We ran PBEsol+DMFT on Ti₃Co₂Au₃ (space group P6̄2m) (8 GPa) and found that its largest persistent d-electron local moment in the paramagnet is 0.124 μ_B, its largest instantaneous d-shell moment m_inst is 1.630 μ_B and its quasiparticle mass enhancement is 1.204.